rutile-structured SnO2(110) after surface fluorination to 9.3 F/nm², reaction Sn* + N2H4(g) → Sn(N2H4)* at a top Sn atom (originally bonded to 5 O and 1 F), simulation cell with a 1.29 nm² cross-section parallel to the surface / HSE06-D3(BJ)//r2SCAN+rVV10 (remark: not checked against measurements; a state may be metastable; sensitive to the slab's thickness) / ligand uptake energy (negative = exothermic) -1.10 eV
amorphous HfF4, reaction Hf(OCH3)2* + F* + CH3OH(g) → Hf(OCH3)3* + HF(g) at a top Hf atom (originally bonded to 6 F), simulation cell with a 1.39 nm² cross-section parallel to the surface / HSE06-D3(BJ)//r2SCAN+rVV10 (remark: not checked against measurements; one site of one small amorphous model) / ligand uptake energy (negative = exothermic) 0.24 eV
alpha-AlF3 (01-12), 5-fold coordinated site, reaction Al* + F* + Hdmae(g) → Al(dmae)* + HF(g) (dmae = 2-dimethylaminoethoxide) at a top Al atom (originally bonded to 5 F), simulation cell with a 1.92 nm² cross-section parallel to the surface / HSE06-D3(BJ)//r2SCAN+rVV10 (remark: not checked against measurements) / ligand uptake energy (negative = exothermic) -0.88 eV
fluorinated anatase TiO2(101), with 10.3 F per nm², reaction Ti* + F* + SiI4(g) → TiI* + SiFI3(g) at a top Ti atom (originally bonded to 4 O and 2 F), 1.16 nm² cell / r2SCAN+rVV10 (remark: not checked against measurements) / ligand uptake energy (negative = exothermic) -0.37 eV
fluorinated (-111)-oriented slab of monoclinic HfO2 with 18.3 × 10¹⁴ fluorine atoms per cm², reaction Hf(C2H5)2* + F* + C2H6(g) → Hf(C2H5)3* + HF(g) at a top Hf atom (originally bonded to 6 F; already out on the surface, 6.3 Å from its lattice site), rebuilt surface geometry, in-plane cell area 1.31 nm² / HSE06-D3(BJ)//r2SCAN+rVV10 (remark: not checked against measurements; the surface has many rebuilt forms, and lower ones may exist; the surface is metastable, as it has a lower form) / ligand uptake energy (negative = exothermic) 2.47 eV
amorphous ZrF4, reaction Zr(NMe2)2* + F* + Ga(NMe2)3(g) → Zr(NMe2)3* + GaF(NMe2)2(g) at a top Zr atom (originally bonded to 6 F), simulation cell with a 1.39 nm² cross-section parallel to the surface / ωB97M-V//r2SCAN+rVV10 (remark: not checked against measurements; a state may be metastable; one site of one small amorphous model) / ligand uptake energy (negative = exothermic) 0.60 eV
amorphous HfOF2, reaction Hf(NH3)* + NH3(g) → Hf(NH3)2* at a top Hf atom (originally bonded to 6 F), simulation cell with a 1.39 nm² cross-section parallel to the surface / RPBE//r2SCAN+rVV10 (remark: not checked against measurements; a state may be metastable; one site of one small amorphous model) / ligand uptake energy (negative = exothermic) -0.43 eV
(110) facet of CuCl, reaction Cu(PEt3)* + PEt3(g) → Cu(PEt3)2* at a top Cu atom (originally bonded to 3 Cl), simulation cell with a 1.60 nm² cross-section parallel to the surface / ωB97M-V//r2SCAN+rVV10 (remark: not checked against measurements; the whole slab distorted, so it may not be the real surface) / ligand uptake energy (negative = exothermic) -1.29 eV
(-111) facet of HfF4, reaction Hf(CH3)2* + F* + Al(CH3)3(g) → Hf(CH3)3* + AlF(CH3)2(g) at a top Hf atom (originally bonded to 6 F), simulation cell with a 1.78 nm² cross-section parallel to the surface / HSE06-D3(BJ)//r2SCAN+rVV10 (remark: not checked against measurements) / ligand uptake energy (negative = exothermic) 0.92 eV
sixfold-coordinated site on GaF3(01-12), reaction Ga* + F* + HNMe2(g) → Ga(NMe2)* + HF(g) at a top Ga atom (originally bonded to 6 F), simulation cell with a 2.01 nm² cross-section parallel to the surface / HSE06-D3(BJ)//r2SCAN+rVV10 (remark: not checked against measurements; a state may be metastable) / ligand uptake energy (negative = exothermic) 0.25 eV
3/4-ML F-covered GaN(0001) (ML = one F per top Ga), reaction Ga* + F* + Zn(C2H5)2(g) → Ga(C2H5)* + ZnF(C2H5)(g) at a top Ga atom (originally bonded to 3 N and 3 F), simulation cell with a 1.40 nm² cross-section parallel to the surface / rev-vdW-DF2//r2SCAN+rVV10 (remark: not checked against measurements; the polar slab has an unscreened field) / ligand uptake energy (negative = exothermic) -0.51 eV
(111) facet of CdF2, reaction Cd* + TMEDA(g) → Cd(TMEDA)* (TMEDA = tetramethylethylenediamine) at a top Cd atom (originally bonded to 7 F), simulation cell with a 1.50 nm² cross-section parallel to the surface / RPBE//r2SCAN+rVV10 (remark: not checked against measurements) / ligand uptake energy (negative = exothermic) 0.39 eV
F-covered bixbyite In2O3(111) with 3.4 F atoms per nm², reaction In(OH)* + F* + H2O(g) → In(OH)2* + HF(g) at a top In atom (originally bonded to 3 O and 3 F), simulation cell with a 1.78 nm² cross-section parallel to the surface / r2SCAN+rVV10 (remark: not checked against measurements) / ligand uptake energy (negative = exothermic) 0.21 eV
Cl-covered monoclinic HfO2(-111), 9.2 Cl atoms/nm², reaction Hf(OiPr)3* + Cl* + iPrOH(g) → Hf(OiPr)4* + HCl(g) at a top Hf atom (originally bonded to 4 O and 3 Cl), simulation cell with a 1.31 nm² cross-section parallel to the surface / ωB97M-V//r2SCAN+rVV10 (remark: not checked against measurements; a state may be metastable; includes the strain of a crowded layer; may include a rearrangement of the surface) / ligand uptake energy (negative = exothermic) 0.64 eV
fluorinated α-Al2O3(0001) with 10.2×10¹⁴ F/cm², reaction Al(CH3CN)* + CH3CN(g) → Al(CH3CN)2* at a top Al atom (originally bonded to 3 F and 3 O), rebuilt surface geometry, in-plane cell area 1.37 nm² / rev-vdW-DF2//r2SCAN+rVV10 (remark: not checked against measurements; a state may be metastable; the surface has many rebuilt forms, and lower ones may exist) / ligand uptake energy (negative = exothermic) -0.88 eV
α-PdCl2(110), reaction PdH* + Cl* + H2(g) → PdH2* + HCl(g) at a top Pd atom (originally bonded to 4 Cl), 1.55 nm² cell / HSE06-D3(BJ)//r2SCAN+rVV10 (remark: not checked against measurements; a state may be metastable) / ligand uptake energy (negative = exothermic) 0.97 eV
SnF4(001), reaction Sn(NH2)* + F* + NH3(g) → Sn(NH2)2* + HF(g) at a top Sn atom (originally bonded to 6 F), 1.65 nm² cell / rev-vdW-DF2//r2SCAN+rVV10 (remark: not checked against measurements) / ligand uptake energy (negative = exothermic) -0.20 eV
ScF3(100), fivefold site, reaction Sc* + F* + iPrOH(g) → Sc(OiPr)* + HF(g) at a top Sc atom (originally bonded to 5 F), simulation cell with a 1.62 nm² cross-section parallel to the surface / RPBE//r2SCAN+rVV10 (remark: not checked against measurements; includes a rearrangement of the surface) / ligand uptake energy (negative = exothermic) 0.93 eV
(0001) facet of LaF3, reaction La(dmae)2* + F* + Hdmae(g) → La(dmae)3* + HF(g) (dmae = 2-dimethylaminoethoxide) at a top La atom (originally bonded to 9 F), simulation cell with a 1.33 nm² cross-section parallel to the surface / rev-vdW-DF2//r2SCAN+rVV10 (remark: not checked against measurements; a state may be metastable; crowded by its periodic images) / ligand uptake energy (negative = exothermic) 0.38 eV
CoCl2(10-14) slab with one more CoCl2 unit, reaction Co* + Cl* + H2(g) → CoH* + HCl(g) at the added Co atom (originally bonded to 4 Cl), simulation cell with a 1.49 nm² cross-section parallel to the surface / HSE06-D3(BJ)//r2SCAN+rVV10 (remark: not checked against measurements) / ligand uptake energy (negative = exothermic) 1.42 eV
ZnF2(110) slab with one more ZnF2 unit, reaction Zn* + F* + Si(CH3)3(OCH3)(g) → Zn(OCH3)* + SiF(CH3)3(g) at the added Zn atom (originally bonded to 5 F), simulation cell with a 1.65 nm² cross-section parallel to the surface / HSE06-D3(BJ)//r2SCAN+rVV10 (remark: not checked against measurements) / ligand uptake energy (negative = exothermic) -0.43 eV
(001) facet of CuCl2, reaction Cu* + CNCH3(g) → Cu(CNCH3)* at a top Cu atom (originally bonded to 4 Cl), simulation cell with a 1.67 nm² cross-section parallel to the surface / HSE06-D3(BJ)//r2SCAN+rVV10 (remark: not checked against measurements; a lower magnetic state may exist; a structure isn't fully relaxed; another spin state is close in energy; includes a change of distant moments; its electronic state is in doubt) / ligand uptake energy (negative = exothermic) 0.17 eV
clean (010)-oriented β-Ga2O3 slab, reaction GaCl3* + CH3CN(g) → GaCl3(CH3CN)* at a top Ga atom (originally bonded to 3 O), simulation cell with a 1.37 nm² cross-section parallel to the surface / rev-vdW-DF2//r2SCAN+rVV10 (remark: not checked against measurements; a state may be metastable; the surface is metastable, as it has a lower form) / ligand uptake energy (negative = exothermic) -0.27 eV